Dissolved K in W2C in P-31m (rich limits set by the pure elements or spontaneous vacancies, ignoring other compounds) was studied in optB86b-vdW on r2SCAN geometries (remark: the same calculation in r2SCAN missed its lab check), where its W-rich equilibrium activation enthalpy of diffusion via V_W, with its most stable site as the zero of energy equals 4.37 eV and its activation energy for W-vacancy-mediated diffusion at equilibrium under C-rich conditions, referenced to the most stable site equals 4.29 eV.